Computed values

When lead hafnium titanium oxide (Pb2HfTiO6) [R3m, rhombohedral] is calculated with MACE-MPA-0 (machine-learned potential) (remark: without LO-TO splitting), the maximum zone-center phonon frequency (no LO-TO splitting) is 766 cm⁻¹.